DFT results

Q: What does r2SCAN ΔSCF give for an O atom (neighbours Ga at 1.85 Å (which has 4 O), Ga at 1.87 Å (3 O), Zn at 1.95 Å (4 O); 1.81 Å from the defect) at an O vacancy holding one H (charge -1; as H on metal; the missing O was bonded to 2 Ga and 1 Zn; nearest metals Ga at 1.9 Å, Zn at 1.9 Å, Ga at 2.4 Å, Zn at 3.2 Å and Ga at 3.3 Å) in amorphous Ga-Zn oxide (Ga:Zn = 1:1) (remark: not checked against measurements; a learned potential made the glass; metals trap two of the electrons, and in HSE06 such forms are almost never as stable as charge +1; without the cell's charged background, about 0.2 eV higher per unit of positive charge)?
A: The oxygen 1s core-level binding energy minus its mean value in the film without defects is -0.34 eV.

Task: estimate the LAK ΔSCF on r2SCAN geometries result for an O atom (of a hydroxyl; neighbours Ga at 1.98 Å (which has 5 O), Ga at 2.10 Å (5 O), In at 2.14 Å (6 O); H at 1.005 Å; 1.01 Å from the defect) at interstitial H (charge +1; as a hydroxyl; nearest metals Ga at 2.5 Å, Ga at 2.6 Å, In at 2.7 Å, In at 2.8 Å and In at 2.9 Å) in amorphous In-Ga oxide (In:Ga = 2:1) (remark: a learned potential made the glass; without the cell's charged background, about 0.2 eV higher per unit of positive charge).
Answer: oxygen 1s core-level binding energy minus its mean value in the film without defects 1.61 eV

Q: What does HSE06 ΔSCF give for an O atom (bonded to 2 Si at 1.66 to 1.69 Å with an angle of 137°; 1.7 Å from the defect's centre; 1.3 Å into the Si from the interface) at a Si dangling bond (backed by two O and one Si) (charge +1; at the interface) in a stack of model structure 2 for the SiO2-on-Si(001) system (remark: atoms' shifts narrowly missed their lab check; one small model of the interface; the defect has rebonded away from its first site)?
A: The defect-induced shift in the O 1s binding energy of the same atom is 0.65 eV.

Task: estimate the r2SCAN ΔSCF on HSE06 geometries result for an O atom (bonded to 2 Si at 1.60 to 1.61 Å with an angle of 150°; 2.4 Å from the defect's centre; 6.4 Å into the amorphous SiO2 from the interface) at an O vacancy (charge 0; 5.9 Å into the amorphous SiO2 from the interface) in a stack of amorphous Al2O3 on amorphous SiO2 (remark: atoms' shifts narrowly missed their lab check; one small model of the interface).
Answer: defect-induced shift in the O 1s binding energy of the same atom -0.27 eV